amorphous Si54P28Ti11B7 oxide
functional: r2SCAN
remark: a learned potential made the glass
zero-frequency dielectric constant: 4.53

melt-quenched amorphous (ZrO2)0.35(HfO2)0.316(Ta2O5)0.13(TiO2)0.203
functional: r2SCAN
remark: a learned potential made the glass
zero-frequency dielectric constant: 19.6

melt-quenched amorphous Hf0.47Sr0.33Al0.1Si0.1O0.986N0.423
functional: r2SCAN
remark: a learned potential made the glass
zero-frequency dielectric constant: 15.2

amorphous Si87Mg13 oxynitride with 58% N
functional: r2SCAN
remark: a learned potential made the glass
zero-frequency dielectric constant: 7.25

melt-quenched amorphous (HfO2)0.778(Ta2O5)0.067(ZrO2)0.111(La2O3)0.044
functional: r2SCAN
remark: a learned potential made the glass
zero-frequency dielectric constant: 22.1

amorphous Zr60La40 oxide
functional: r2SCAN
remark: a learned potential made the glass
zero-frequency dielectric constant: 24.8

melt-quenched amorphous (TiO2)0.802(Ta2O5)0.099(SiO2)0.099
functional: r2SCAN
remark: a learned potential made the glass
zero-frequency dielectric constant: 21.2

melt-quenched amorphous Hf0.53Si0.47O1.769N0.154
functional: r2SCAN
remark: a learned potential made the glass
zero-frequency dielectric constant: 9.38

melt-quenched amorphous Ge30Si38Se32 (at.%)
functional: r2SCAN
remark: a learned potential made the glass
zero-frequency dielectric constant: 14.1

amorphous Ge22In13Te42Se23
functional: r2SCAN
remark: a learned potential made the glass
zero-frequency dielectric constant: 21.9

amorphous Sb37P15Se26S22
functional: r2SCAN
remark: a learned potential made the glass
zero-frequency dielectric constant: 24.4

amorphous Y68Ti18La14 oxide
functional: r2SCAN
remark: a learned potential made the glass
zero-frequency dielectric constant: 20.0